Formula & Symmetry & System & Functional & Result \\
\hline
CuAl2-type Ta$_2$Ni & I4/mcm & - & PBEsol+DMFT & maximum dynamically screened moment of a d shell in the paramagnetic state 0.044 Bohr magnetons; maximum short-time (τ = 0) d-shell moment 1.083 Bohr magnetons; quasiparticle mass enhancement 1/Z 1.052 \\
AgTlGeF6 & P312 & -1.5% biaxial strain in the (0001) plane & DD-r²SCANH & computed lowest direct band-gap energy E$_{dir}$ 7.940 eV \\
ScBrI$_2$ & P2$_1$/m & - & optB88-vdW & computed lowest direct band-gap energy E$_{dir}$ 1.649 eV \\
Ca$_4$N$_2$BrI & R-3m & - & HSE & computed lowest direct band-gap energy E$_{dir}$ 3.506 eV \\
NbIrZn & P-6m2 & - & GGA-PBEsol & K$_0$ 229 GPa \\
Na$_2$LiRhH$_6$ & P-3m1 & - & PBEsol+DMFT & maximum dynamically screened moment of a d shell in the paramagnetic state 0.028 Bohr magnetons; maximum short-time (τ = 0) d-shell moment 1.040 Bohr magnetons \\
Ra$_2$LaSbO$_6$ & R-3 & +1.5% [11-20] uniaxial strain & DD-r²SCANH & computed lowest direct band-gap energy E$_{dir}$ 6.737 eV \\
Al$_5$N$_2$As$_3$ & R3m & - & r²SCAN & length of lattice vector a 3.643 Å; c 45.40 Å; density 3.702 g/cm3; mean distance to the closest neighbouring atom 2.124 Å \\